DFT results

According to r²SCAN+rVV10, a lone W ad-atom on Nb(110) has a nearest-neighbor Nb distance at the saddle point of the minimum-barrier hop of 2.39 Å, a hTS of the easiest hop (zero at the clean surface's outermost atom) of 1.75 Å, a Bader charge at the saddle point of the lowest-barrier hop of -0.58 e and an absolute Hirshfeld spin moment of the adatom at the saddle point of the easiest hop of 0.00 Bohr magnetons.